When CuRhF$_6$ (C2/m) (C2/m-type order, 33% pairs of dissimilar atoms) is calculated with r²SCAN+rVV10, the density is 4.889 g/cm³, the mean distance to the nearest neighbour is 1.918 Å, the lattice constant a is 9.738 Å, the lattice constant b is 8.152 Å, the lattice constant c is 7.879 Å and the β of the conventional cell is 114.0 °.

We ran rVV10 on C$_{22}$H$_{15}$I$_2$O$_6$P (P1) and found that its density is 2.010 g/cm³, its mean distance to the nearest neighbour is 1.217 Å, its lattice constant a is 7.987 Å, its lattice constant b is 8.604 Å, its lattice constant c is 9.567 Å and its mean distance from the I site to its first shell of neighbours is 2.160 Å.